Calculated properties

Formula	Symmetry	experiment	Theory	Result
K2LiInBi2	Ibam	-	r2SCAN+rVV10 shifted to the HSE06 gap	n∞ 3.25; electronic contribution to the dielectric constant 10.6; index of refraction at 589 nm 3.46; birefringence Δn at long wavelengths 0.345; Δn(589 nm) 0.340; direct-transition absorption onset at α = 1 × 10⁴ cm⁻¹ 0.96 eV
monoclinic CsPbCoCl5	C2/c, no. 15	-	r2SCAN+U+rVV10 shifted to the HSE06 gap	n∞ 1.77; electronic contribution to the dielectric constant 3.14; index of refraction at 589 nm 1.81; birefringence Δn at long wavelengths 0.038; Δn(589 nm) 0.040; constringence 26
monoclinic Cs2Ti2O5 (cesium dititanate)	C2/m, no. 12	-	r2SCAN shifted to the HSE06 gap	n∞ 1.88; electronic contribution to the dielectric constant 3.53; index of refraction at 589 nm 1.92; birefringence Δn at long wavelengths 0.117; Δn(589 nm) 0.123; constringence 34
PbMgZnF6	P-31c	-	r2SCAN shifted to the HSE06 gap	n∞ 1.57; electronic contribution to the dielectric constant 2.48; index of refraction at 589 nm 1.59; birefringence Δn at long wavelengths 0.005; Δn(589 nm) 0.006; constringence 48
BaAgRhCl6	P312	-	r2SCAN+rVV10 shifted to the HSE06 gap	n∞ 1.91; electronic contribution to the dielectric constant 3.65; index of refraction at 589 nm 1.98; birefringence Δn at long wavelengths 0.034; Δn(589 nm) 0.048; constringence 15
monoclinic RbBiMnSe3	P2_1/m, no. 11	-	r2SCAN+rVV10 shifted to the HSE06 gap	n∞ 2.60; electronic contribution to the dielectric constant 6.77; index of refraction at 589 nm 2.90; birefringence Δn at long wavelengths 0.283; Δn(589 nm) 0.432; direct-transition absorption onset at α = 1 × 10⁴ cm⁻¹ 2.49 eV
monoclinic Ba2Gd(BO3)2Cl	P2_1/m, no. 11	-	r2SCAN shifted to the HSE06 gap	n∞ 1.75; electronic contribution to the dielectric constant 3.08; index of refraction at 589 nm 1.78; birefringence Δn at long wavelengths 0.067; Δn(589 nm) 0.070; constringence 53
HgCd4Cl8	C2/m	-	r2SCAN+rVV10 shifted to the HSE06 gap	n∞ 1.93; electronic contribution to the dielectric constant 3.74; index of refraction at 589 nm 1.99; birefringence Δn at long wavelengths 0.044; Δn(589 nm) 0.054; direct-transition absorption onset at α = 1 × 10⁴ cm⁻¹ 3.38 eV
tetragonal InWOF2	P4/mmm, no. 123	-	r2SCAN+U shifted to the HSE06 gap	n∞ 2.39; electronic contribution to the dielectric constant 5.72; index of refraction at 589 nm 2.78; birefringence Δn at long wavelengths 0.219; Δn(589 nm) 0.168; direct-transition absorption onset at α = 1 × 10⁴ cm⁻¹ 1.85 eV
rhombohedral KBaYB6O12	R3, no. 146	-	r2SCAN shifted to the HSE06 gap	n∞ 1.62; electronic contribution to the dielectric constant 2.63; index of refraction at 589 nm 1.63; birefringence Δn at long wavelengths 0.078; Δn(589 nm) 0.080; constringence 70
triclinic Cs2Cr2UO9(NO3)2	P-1, no. 2	-	r2SCAN shifted to the HSE06 gap	n∞ 1.81; electronic contribution to the dielectric constant 3.28; index of refraction at 589 nm 1.86; birefringence Δn at long wavelengths 0.115; Δn(589 nm) 0.136; constringence 20
cubic SrTiO3	Pm-3m	refractive index = 2.409 (cubic, at 589 nm, synthetic), electronic permittivity = 5.2 (perovskite)	r2SCAN shifted to the HSE06 gap	n∞ 2.23; electronic contribution to the dielectric constant 4.96; index of refraction at 589 nm 2.32; constringence 18; direct-transition absorption onset at α = 1 × 10⁴ cm⁻¹ 3.72 eV; calculated E_onset − Eg 0.39 eV